| compound | symmetry | functional | result |
|---|---|---|---|
| trigonal MnNiSb₂ | P3̄m1 | r2SCAN | mass per unit volume 7.69 g cm⁻³; atomization energy per atom 3.45 eV atom⁻¹; density of states at the Fermi level 0.57 per eV per atom |
| cubic MgNi₂Ga | Fm3̄m | r2SCAN | volume 12.5 A^3/atom |
| monoclinic NaCaSbTe₃ | Cm | r2SCAN+rVV10 | formation enthalpy -0.97 eV atom⁻¹ |
| triclinic NbXeBr₅ | P1̄ | r2SCAN+rVV10 | mass per unit volume 4.27 g cm⁻³; energy above the lowest-energy combination of other phases 9 meV/atom; atomization energy per atom 2.91 eV atom⁻¹ |